DFT results

| compound | symmetry | case | functional | shortest C-Rh interatomic distance [Å] |
|---|---|---|---|---|
| Rh | Fm-3m | Ti-C pair (Ti on Rh's site and interstitial C), 108-site supercell, 2.19 Å apart, sharing 4 host neighbours, C beside 5 Rh | r2SCAN | 1.93 |